Calculated properties

When CdLiPSe₄ [I4̄] is calculated with r²SCAN+rVV10, the enthalpy of formation is -0.57 eV per atom.
When Ni₂O₅P [Pnma] is calculated with r²SCAN+U, the enthalpy of formation is -1.73 eV per atom.
We ran r²SCAN on In₃ZnBa [I4mm] and found that its enthalpy of formation is -0.48 eV per atom.
We ran r²SCAN+rVV10 on Ag₄I₂BrCl [I4̄2m] and found that its enthalpy of formation is -0.36 eV per atom.
We ran r²SCAN on Sn₂CuNiY [I4̄m2] and found that its enthalpy of formation is -0.39 eV per atom.
When Fe₂AgSr₃O₈ [Pmm2] is calculated with r²SCAN+U, the enthalpy of formation is -2.08 eV per atom.
When FeSn2V3(PO4)6 [P1] is calculated with r²SCAN+U, the enthalpy of formation is -2.35 eV per atom.
We ran r²SCAN on CoSbP [Pbca] and found that its enthalpy of formation is -0.30 eV per atom.